Simulation summary

- θ-Al2O3, complex of a silicon-on-aluminum substitution and a gallium-on-aluminum substitution, charge 0, spin 1/2, on the Al site with 4 O at a mean 1.77 Å and the Al site with 4 O at a mean 1.77 Å, about C1 symmetry, nucleus: O with 1 Ga at 1.90 Å and 3 Al at 1.91 to 1.94 Å, 3.37 Å from the atom with the most spin: r²SCAN on HSE06 geometries (remark: this charge is never the stable one) quadrupole coupling eQVzz/h of ¹⁷O -1.72 MHz, net spin on the atom (in its Voronoi cell) 0.060 electrons
- ferroelectric orthorhombic HfO2, complex of a titanium-on-hafnium substitution and a scandium-on-hafnium substitution, charge 0, spin 1/2, about C1 symmetry, nucleus: O with 3 Hf at 2.02 to 2.20 Å, 2.59 Å from the atom with the most spin: r²SCAN on HSE06 geometries (remark: a lower, rearranged state exists; the electron may be partly the host's own) quadrupole coupling eQVzz/h of ¹⁷O 1.88 MHz, net spin on the atom (in its Voronoi cell) 0.086 electrons